At the r²SCAN+rVV10 level, a Hf atom (in Br2HHfS; bonded to S and 2 Br, and to 2 O of the surface) of the adsorbed product of the step O-HfBr3* + H2S → O-HfBr2(SH)* + HBr (earlier: HfBr4 binds at O-H and loses Br as HBr) on (101) face of alpha-cristobalite SiO₂ carrying 4.9 hydroxyls per square nanometre as single silanols (adsorbate coverage of 0.61 per nm²) (remark: the product may have lower forms) shows a Hf-S bond distance of 2.47 Å, a min. Hf-Br bond distance of 2.48 Å, a maximum Hf–Br bond length of 2.52 Å, a shortest Hf–O_surf bond distance of 1.92 Å, a maximum Hf–O bond distance to the substrate of 2.35 Å and a height above the topmost non-hydrogen atom of the adsorbate-free surface of 1.3 Å.